First-principles data

freestanding ZrO2 membrane with (001) faces and 7 cation layers, derived from the tetragonal P42/nmc polymorph, hkl relative to a 3.6 Å × 3.6 Å × 5.2 Å cell, unpassivated / HSE06 on r2SCAN+rVV10 geometries (remark: not checked against measurements; the k-mesh can miss a band edge) / VBM depth below the mean vacuum level of the two faces 8.32 eV / E_vac − E_CBM averaged over both faces 3.33 eV / calculated band gap (counting any surface states) 5.00 eV
freestanding HfO2 membrane with (100) faces and 8 cation layers, derived from the tetragonal P42/nmc polymorph, indexing cell 3.6 × 3.6 × 5.2 Å, biaxial strain: -3%, adsorbates: none / one-shot HSE06 on r2SCAN+rVV10 orbitals and geometries (remark: not checked against measurements; the film left that phase as it relaxed, and what it became depends on the search; the k-mesh can miss a band edge) / VBM depth below the mean vacuum level of the two faces 6.84 eV / E_vac − E_CBM averaged over both faces 1.89 eV / calculated band gap (counting any surface states) 4.95 eV
a free-standing (101) film of 8 cation layers cut from polar orthorhombic (Pca21) Hf0.5Zr0.5O2, polar axis c, Hf and Zr in alternate planes, 1×2 cell, with 1 × (F⁻ added on the positive face and O replaced by F on the negative face) per 74 Å² cell / r2SCAN+rVV10 (remark: the same calculation in HSE06 missed its lab check; the k-mesh can miss a band edge) / bulk-based ionization potential (IP) of the positive polar face 7.10 eV / ionisation energy I from bulk Ev at the surface with negative bound charge 7.65 eV